Simulation summary

## Cs2KCd2Cl7 in I4/mmm
r2SCAN+rVV10 results
average volume per atom: 30.3 Å³ per atom